W2MoRu (space group Fm-3m) / mBEEF / mean atomic volume 14.9 Å^3/atom
tetragonal Sr2SeH2 (space group I4/mmm) / r2SCAN-L / mean atomic volume 20.1 Å^3/atom
Sb3O4I (space group P4/mmm) / GGA-PBEsol / mean atomic volume 17.3 Å^3/atom
LaYCo2Ge2Si4 (space group Amm2) / HSE / mean atomic volume 16.5 Å^3/atom
orthorhombic ordered Mg0.25Hg0.75S0.5Se0.5 (space group Fmm2) / r²SCAN / mean atomic volume 26.8 Å^3/atom
tetragonal Ti5Pd3 (space group P4/mmm) / GGA-PBEsol / mean atomic volume 15.4 Å^3/atom
monoclinic In2STe2 (space group Cc) / r²SCAN / mean atomic volume 34.4 Å^3/atom
rhombohedral CuSnS3 (space group R-3), uniaxial strain ∥ [0001]: -2.25% / rVV10 / mean atomic volume 21.3 Å^3/atom